Q: What does HSE06-D3(BJ)//r2SCAN+rVV10 give for an inhibitor layer of trimethylamine (bound by NMe3 → NMe3*) on amorphous HfO₂ surface with an OH density of 6.7 nm⁻² (1.19 nm² periodic slab model) (remark: r2SCAN+rVV10 missed its lab check on layers' densities and losses; one more molecule would fit; one patch of a glass that a learned potential made; this layer may not form)?
A: The reaction energy per added molecule from 0.8 to 1.7 per nm² is -0.70 eV and the reaction energy per added molecule from 1.7 to 2.5 per nm² is -0.62 eV.

Task: estimate the r2SCAN+rVV10 result for an inhibitor layer of benzotriazole (bound by benzotriazole + OH* → C6H4N3* + H2O) on amorphous Al₂O₃ surface with an OH density of 7.2 nm⁻² (1.11 nm² periodic slab model) (remark: this method missed its lab check on layers' densities and losses; one patch of a glass that a learned potential made; the slab has a lower form).
Answer: reaction energy per added molecule from 0 to 0.9 per nm² -0.63 eV, reaction energy per added molecule from 0.9 to 1.8 per nm² -0.51 eV, reaction energy per added molecule from 1.8 to 2.7 per nm² -0.56 eV, reaction energy per added molecule from 2.7 to 3.6 per nm² -0.17 eV and reaction energy per added molecule from 3.6 to 4.5 per nm² 0.78 eV

Task: estimate the r2SCAN+rVV10 result for an inhibitor layer of aniline (bound by aniline → C6H6N* + ½ H2) on clean copper (111) surface (1.48 nm² periodic slab model) (remark: this method missed its lab check on layers' densities and losses; the full layer is unfavourable at 200 °C and 100 Pa).
Answer: reaction energy per added molecule from 4.7 to 5.4 per nm² 0.00 eV and reaction energy per added molecule from 5.4 to 6.1 per nm² 4.88 eV

Task: estimate the HSE06-D3(BJ)//r2SCAN+rVV10 result for an inhibitor layer of acetylacetone (enol) (bound by Hacac → C5H7O2* + H*, opening a bond of the surface) on amorphous SiO₂ surface with an OH density of 4.1 nm⁻² (1.45 nm² periodic slab model) (remark: r2SCAN+rVV10 missed its lab check on layers' densities and losses; one more molecule would fit; one patch of a glass that a learned potential made; the slab has a lower form; this layer may not form).
Answer: reaction energy per added molecule from 0 to 0.7 per nm² -1.16 eV and reaction energy per added molecule from 0.7 to 1.4 per nm² -0.43 eV

Task: estimate the rev-vdW-DF2//r2SCAN+rVV10 result for an inhibitor layer of phenol (bound by phenol → C6H5O* + ½ H2) on clean tungsten (110) surface (1.48 nm² periodic slab model) (remark: r2SCAN+rVV10 missed its lab check on layers' densities and losses).
Answer: reaction energy per added molecule from 0 to 0.7 per nm² -3.08 eV, reaction energy per added molecule from 0.7 to 1.3 per nm² -3.14 eV, reaction energy per added molecule from 1.3 to 2 per nm² -3.26 eV and reaction energy per added molecule from 2 to 2.7 per nm² -1.50 eV

Task: estimate the rev-vdW-DF2//r2SCAN+rVV10 result for an inhibitor layer of butanethiol (bound by BuSH → C4H9S* + ½ H2) on clean molybdenum (110) surface (1.54 nm² periodic slab model) (remark: r2SCAN+rVV10 missed its lab check on layers' densities and losses).
Answer: reaction energy per added molecule from 3.9 to 4.6 per nm² -2.42 eV, reaction energy per added molecule from 4.6 to 5.2 per nm² -1.84 eV, reaction energy per added molecule from 5.2 to 5.9 per nm² -2.20 eV and reaction energy per added molecule from 5.9 to 6.5 per nm² 0.18 eV

Q: What does rev-vdW-DF2//r2SCAN+rVV10 give for an inhibitor layer of 1-octanethiol (bound by OctSH → C8H17S* + ½ H2) on clean ruthenium (0001) surface (1.57 nm² periodic slab model) (remark: r2SCAN+rVV10 missed its lab check on layers' densities and losses)?
A: The reaction energy per added molecule from 3.8 to 4.4 per nm² is -2.63 eV, the reaction energy per added molecule from 4.4 to 5.1 per nm² is -1.98 eV, the reaction energy per added molecule from 5.1 to 5.7 per nm² is -2.26 eV and the reaction energy per added molecule from 5.7 to 6.3 per nm² is 0.97 eV.

Q: What does RPBE//r2SCAN+rVV10 give for an inhibitor layer of butylamine (bound by BuNH2 → C4H10N* + ½ H2) on bare (100) face of TiN (1.78 nm² periodic slab model) (remark: r2SCAN+rVV10 missed its lab check on layers' densities and losses)?
A: The reaction energy per added molecule from 0 to 0.6 per nm² is 0.26 eV, the reaction energy per added molecule from 0.6 to 1.1 per nm² is 0.32 eV, the reaction energy per added molecule from 1.1 to 1.7 per nm² is 0.35 eV, the reaction energy per added molecule from 1.7 to 2.2 per nm² is 0.38 eV, the reaction energy per added molecule from 2.2 to 3.4 per nm² is 0.43 eV and the reaction energy per added molecule from 3.4 to 3.9 per nm² is -0.30 eV.